{"compound": "Mg-Ru-Ga compound MgRuGa2", "space_group": "P2_1/c", "system": "(010) slab, 7.4 Å thin film", "method": "r²SCAN", "WF [eV]": 4.49}